First-principles data

an extra O atom in amorphous WN (mean over cells) was studied in r2SCAN on a learned potential's geometries (remark: a learned potential made the glass; too high, as those sites weren't relaxed in DFT), where its median energy of its other sites above the most stable equals 2.76 eV.
one oxygen atom introduced into the amorphous Ta50Si20N30 structure (mean value for the set of cells) was studied in r2SCAN on a learned potential's geometries (remark: a learned potential made the glass; too high, as those sites weren't relaxed in DFT), where its median energy of its other sites above the most stable equals 2.02 eV.
Within r2SCAN on a learned potential's geometries, an extra N atom in amorphous Ti42Si8N50 (mean over cells) (remark: a learned potential made the glass; too high, as those sites weren't relaxed in DFT) is found to have a median energy of its other sites above the most stable of 4.16 eV.
one carbon atom introduced into the amorphous Ru50Ta50 structure (mean value for the set of cells) was studied in r2SCAN on a learned potential's geometries (remark: a learned potential made the glass; too high, as those sites weren't relaxed in DFT), where its median energy of its other sites above the most stable equals 1.42 eV.